{"formula": "Al2 Ru3 Si3", "sg": "P-1, triclinic", "xc": "r²SCAN", "11 component of the elastic stiffness tensor in Voigt notation [GPa]": 343, "12 component of the elastic stiffness tensor in Voigt notation [GPa]": 127, "13 component of the elastic stiffness tensor in Voigt notation [GPa]": 118, "22 component of the elastic stiffness tensor in Voigt notation [GPa]": 337, "23 component of the elastic stiffness tensor in Voigt notation [GPa]": 128, "33 component of the elastic stiffness tensor in Voigt notation [GPa]": 360}
{"formula": "NaTl-type LiAl", "xc": "r²SCAN", "R(450 nm) [%]": 69, "R(550 nm) [%]": 63, "R(633 nm) [%]": 64, "R(650 nm) [%]": 64}
{"formula": "Cu3 S1 Se1", "sg": "P6_3mc, hexagonal", "xc": "r²SCAN", "CIELAB lightness L*": 52, "CIELAB a*": -10, "b* coordinate in CIELAB colour space": -7, "CIELAB chroma C*": 13}
{"formula": "Ag2 Sb1 Sc1", "sg": "P4/mmm, tetragonal", "xc": "r²SCAN", "Ag–Ag nearest-neighbor distance [angstrom]": 2.90, "d_NN(Sc–Sb) [angstrom]": 2.90}
{"formula": "Sc4Ni3Rh", "sg": "Pmmm", "xc": "r²SCAN", "imaginary part of the interband dielectric function at 3 eV": 10, "imaginary part of the interband dielectric function at 5 eV": 11}
{"formula": "O8 P2 Yb1 Zn2", "sg": "P-1, triclinic", "xc": "r²SCAN", "magnetisation μ_0M [T]": 0.011, "degree of spin polarisation at the Fermi energy [%]": -87}
{"formula": "As3 Eu1 Ni5", "sg": "Cmcm, orthorhombic", "xc": "r²SCAN", "⟨V_Bader⟩(Eu) [Å^3]": 19.0, "⟨V_Bader⟩(Ni) [Å^3]": 12.0, "⟨V_Bader⟩(As) [Å^3]": 17.6}
{"formula": "pyrochlore iridate Eu2Ir2O7", "xc": "r²SCAN", "unscreened Drude plasma energy [eV]": 1.17, "first (lowest) plasmon energy [eV]": 1.74, "width of the transparency window above the plasmon [eV]": 0.00, "solar absorptance α_s (opaque) [%]": 67, "T_vis of a 10 nm film [%]": 97, "average interband contribution to Im(ε) in the 800–2500 nm range": 13}